Computed values

| Compound | Symmetry | Functional | Specific surface energy [J m⁻²] |
|---|---|---|---|
| V7W (10-11) | R-3m | DFT (r2SCAN) | 2.54 |